Simulation summary

crystal  space group  method  remark  result
NiCoSe4  P2/m  r²SCAN+rVV10  -  single-crystal elastic constant C46 -3.3 GPa
Cd₂RbCs₂F₇  #139  r2SCAN meta-GGA  -  electron effective mass in the ab plane 0.48 m_0; electron effective mass along c 0.57 m_0
schuetteite (Hg₃O₆S)  #144  r2SCAN meta-GGA  -  theoretical electronic band gap 1.0 eV
CoSn2F11  Ibam  r²SCAN+U shifted to the HSE06 gap  -  refractive index extrapolated to infinite wavelength 1.55; electronic dielectric constant 2.41; n(589 nm) 1.58; long-wavelength birefringence 0.062; birefringence value (Δn) at λ = 589 nm 0.074; Abbe number Vd 25
Pt₄Sc₂GeSi  #38  r2SCAN meta-GGA  -  single-crystal elastic constant C11 381 GPa; single-crystal elastic constant C12 136 GPa; single-crystal elastic constant C13 99.9 GPa; single-crystal elastic constant C22 224 GPa; single-crystal elastic constant C23 166 GPa; single-crystal elastic constant C33 235 GPa
In₅KTe₈  #12  r²SCAN+rVV10  -  mean atoms-in-molecules (AIM) charge on K 0.83 e; mean atoms-in-molecules (AIM) charge on In 0.88 e; mean atoms-in-molecules (AIM) charge on Te -0.65 e
Dy₃SmNa₄S₈  #166  HSE06 hybrid DFT  4f levels left out  theoretical electronic band gap 3.2 eV
C₉H₁₂INO₃  #4  r²SCAN+rVV10  -  average volume of carbon atoms by Bader partitioning 9.8 Å³; average volume of hydrogen atoms by Bader partitioning 4.8 Å³; average volume of oxygen atoms by Bader partitioning 17.5 Å³; average volume of nitrogen atoms by Bader partitioning 12.8 Å³; average volume of iodine atoms by Bader partitioning 45.5 Å³
NbPt4  Imma  r2SCAN meta-GGA  -  average volume of niobium atoms by Bader partitioning 11.8 Å³; average volume of platinum atoms by Bader partitioning 17.0 Å³
PuTl₂CsI₆  #1  r²SCAN+rVV10  -  enthalpy of formation -1.2 eV/atom
CaLaCuZn  F-43m  r2SCAN meta-GGA  -  interband contribution to ε2 at 3 eV 5.9; interband contribution to ε2 at 5 eV 6.5
Pd₈LaP₂  #12  r2SCAN meta-GGA  -  ħω_p 3.27 eV; rms Fermi velocity ⟨v_F²⟩^(1/2) 4.12 ×10⁵ m/s; ρλ 20.2 ×10⁻¹⁶ Ω m²; smallest principal plasma frequency 2.90 eV; max. plasma freq. 3.64 eV; ρ × λ (best axis) 16.9 ×10⁻¹⁶ Ω m²
Al₂GaTi  #123  r2SCAN meta-GGA  -  reflectance (λ = 450 nm) 47 %; reflectance (λ = 550 nm) 50 %; reflectance (λ = 633 nm) 43 %; reflectance (λ = 650 nm) 43 %
ScRhAgAu  Pmmm  r2SCAN meta-GGA  -  ρλ figure of merit along the worst transport axis 40.2 ×10⁻¹⁶ Ω m²
BaIrAuBi2  P21/m  r²SCAN+rVV10  -  interband contribution to ε2 at 3 eV 9.5; interband contribution to ε2 at 5 eV 8.7
YCeK₂O₄  #10  HSE06 hybrid DFT  -  maximum absolute local magnetic moment on Ce (atomic-sphere integration) 0.93 μ_B